Calculated properties

Compound	Symmetry	Functional	Interband imaginary permittivity ε″ at 3 eV	Interband imaginary permittivity ε″ at 5 eV
orthorhombic Ti₆Ge₅	Ibam, No. 72	r2SCAN	14	14